Computed values

With r²SCAN+rVV10, we obtain for C6H6 adsorbed on W (110), bare (1.13 nm² cell) a shortest distance from the molecule's C to the surface's W of 2.18 Å, an elongation of the molecule's most stretched C-C bond on adsorption of 5 % and a net Bader charge of the adsorbed molecule of -1.08 e.